{"formula": "PbPtO4", "sg": "I41md", "xc": "TM", "remark": "doubtful", "hole conductivity effective mass (directional harmonic mean) [mₑ]": 2.393}
{"formula": "SrZnAsH", "sg": "R-3m", "xc": "r²SCAN", "hole conductivity effective mass (directional harmonic mean) [mₑ]": 0.215}
{"formula": "CsBrF2", "sg": "R-3m", "case": "on the lattice of CsClF2", "xc": "SCAN", "remark": "doubtful", "hole conductivity effective mass (directional harmonic mean) [mₑ]": 3.487}
{"formula": "LiHg2TlS4", "sg": "I-42m", "xc": "GGA-PBEsol", "hole conductivity effective mass (directional harmonic mean) [mₑ]": 0.213, "VRH shear modulus G [GPa]": 14.14, "modulus of elasticity (Hill average) [GPa]": 38.42, "C11 [GPa]": 53.70, "C12 [GPa]": 40.36}
{"formula": "BaPb2Te3", "sg": "P-3m1", "case": "-0.5% biaxial strain in the (0001) plane", "xc": "r²SCAN", "hole conductivity effective mass (directional harmonic mean) [mₑ]": 0.313, "median of the optical transition energies [eV]": 3.214, "ΔE vs. the undeformed cell [meV/atom]": 0.354, "average in-plane stress (tensile positive) [GPa]": -0.271}
{"formula": "zinc blende SiSn", "case": "-0.75% biaxial strain in the (111) plane", "xc": "r²SCAN", "hole conductivity effective mass (directional harmonic mean) [mₑ]": 0.119, "ΔE vs. the undeformed cell [meV/atom]": 1.463, "average in-plane stress (tensile positive) [GPa]": -1.159}
{"formula": "LiNaPb2Cl6", "sg": "R3", "xc": "LDA", "hole conductivity effective mass (directional harmonic mean) [mₑ]": 3.895}
{"formula": "monoclinic Cu2GeS3", "sg": "Cc", "case": "-1% biaxial strain in the (100) plane", "xc": "r²SCAN", "hole conductivity effective mass (directional harmonic mean) [mₑ]": 0.325, "ΔE vs. the undeformed cell [meV/atom]": 2.125, "average in-plane stress (tensile positive) [GPa]": -1.697}
{"formula": "KMg4As3", "sg": "P4/mmm", "xc": "r²SCAN", "hole conductivity effective mass (directional harmonic mean) [mₑ]": 0.653}
{"formula": "CsHTe", "sg": "P21/m", "xc": "vdW-DF2", "hole conductivity effective mass (directional harmonic mean) [mₑ]": 0.776}
{"formula": "SrS", "sg": "Pm-3m", "case": "at 4.5 GPa", "xc": "r²SCAN", "hole conductivity effective mass (directional harmonic mean) [mₑ]": 0.421}
{"formula": "Li6Sr4TaNbN8", "sg": "C2", "xc": "rMGGAC", "hole conductivity effective mass (directional harmonic mean) [mₑ]": 1.869}
{"formula": "YAuOS", "sg": "Cmme", "case": "+1% biaxial strain in the (001) plane", "xc": "OFR2", "hole conductivity effective mass (directional harmonic mean) [mₑ]": 0.332, "ΔE vs. the undeformed cell [meV/atom]": 1.637, "average in-plane stress (tensile positive) [GPa]": 1.600}
{"formula": "Li4HF3", "sg": "Pm-3m", "case": "-0.75% uniaxial strain along [111]", "xc": "r²SCAN", "remark": "doubtful: the differences between the cells may be largely numerical noise or rounding", "hole conductivity effective mass (directional harmonic mean) [mₑ]": 2.066}
{"formula": "Ba3TiO5", "sg": "P-43m", "xc": "MS2", "hole conductivity effective mass (directional harmonic mean) [mₑ]": 1.095}
{"formula": "In3Ga2P4As", "sg": "I-4m2", "case": "at 6 GPa", "xc": "GGA-PBEsol", "hole conductivity effective mass (directional harmonic mean) [mₑ]": 0.164}
{"formula": "C12H12N2Te2", "sg": "P-1", "case": "+1.2% uniaxial strain along [001]", "xc": "r²SCAN+D3(BJ)", "hole conductivity effective mass (directional harmonic mean) [mₑ]": 1.334}
{"formula": "CO2", "sg": "Cmce", "case": "at 2 GPa", "xc": "SOGGA11", "hole conductivity effective mass (directional harmonic mean) [mₑ]": 2.822}
{"formula": "PbZrS3", "sg": "Pm-3m", "xc": "LDA", "remark": "doubtful", "hole conductivity effective mass (directional harmonic mean) [mₑ]": 0.747}
{"formula": "RbYBiH", "sg": "R3m", "xc": "GGA-PBEsol", "remark": "doubtful", "hole conductivity effective mass (directional harmonic mean) [mₑ]": 1.493}
{"formula": "PdO2F2", "sg": "P-1", "xc": "LDA", "hole conductivity effective mass (directional harmonic mean) [mₑ]": 3.295}
{"formula": "TiS2Br2", "sg": "C2/m", "xc": "r²SCAN+D3(BJ)", "hole conductivity effective mass (directional harmonic mean) [mₑ]": 2.649}
{"formula": "Ag2AlBSe4", "sg": "I-4", "xc": "GGA-PBEsol", "remark": "doubtful", "hole conductivity effective mass (directional harmonic mean) [mₑ]": 0.704}
{"formula": "Cd3BeS2Te2", "sg": "Pm", "case": "-0.75% biaxial strain in the (001) plane", "xc": "GGA-PBEsol", "hole conductivity effective mass (directional harmonic mean) [mₑ]": 0.225, "ΔE vs. the undeformed cell [meV/atom]": 1.026, "average in-plane stress (tensile positive) [GPa]": -0.706}
{"formula": "Al4SbAs3", "sg": "Amm2", "xc": "r²SCAN", "hole conductivity effective mass (directional harmonic mean) [mₑ]": 0.251}
{"formula": "Al7Sb5As2", "sg": "R3m", "case": "+2% biaxial strain in the (0001) plane, other dimensions held", "xc": "r²SCAN", "hole conductivity effective mass (directional harmonic mean) [mₑ]": 0.241, "ΔE vs. the undeformed cell [meV/atom]": 9.679, "average in-plane stress (tensile positive) [GPa]": 2.692}
{"formula": "GaBr2I", "sg": "C2/m", "xc": "rev-vdW-DF2", "remark": "doubtful", "hole conductivity effective mass (directional harmonic mean) [mₑ]": 0.869}
{"formula": "scheelite strontium tungsten oxide", "case": "+4.5% shear strain between [001] and [100]", "xc": "rMGGAC", "remark": "doubtful", "hole conductivity effective mass (directional harmonic mean) [mₑ]": 2.576}
{"formula": "Cd5Hg3S8", "sg": "P3m1", "case": "+1.6% biaxial strain in the (11-20) plane, other dimensions held", "xc": "r²SCAN", "hole conductivity effective mass (directional harmonic mean) [mₑ]": 0.307, "ΔE vs. the undeformed cell [meV/atom]": 4.709, "average in-plane stress (tensile positive) [GPa]": 1.978}
{"formula": "orthorhombic perovskite MgTiO3", "sg": "Pnma", "xc": "GGA-PBEsol", "hole conductivity effective mass (directional harmonic mean) [mₑ]": 0.705, "median of the optical transition energies [eV]": 5.156}
{"formula": "K3SbO4", "sg": "P-43n", "case": "-1.5% biaxial strain in the (001) plane", "xc": "SCAN", "remark": "doubtful", "hole conductivity effective mass (directional harmonic mean) [mₑ]": 5.814}
{"formula": "C26H12F6N2S4", "sg": "P-1", "xc": "TASK", "hole conductivity effective mass (directional harmonic mean) [mₑ]": 6.343}